Calculated properties

Q: What does r2SCAN meta-GGA give for Ga2NiSc in Cmcm, No. 63?
A: The imaginary part of the interband dielectric function at 0.5 eV is 39, the imaginary part of the interband dielectric function at 0.75 eV is 26, the imaginary part of the interband dielectric function at 1 eV is 19, the imaginary part of the interband dielectric function at 1.25 eV is 23, the imaginary part of the interband dielectric function at 1.5 eV is 29 and the imaginary part of the interband dielectric function at 2 eV is 19.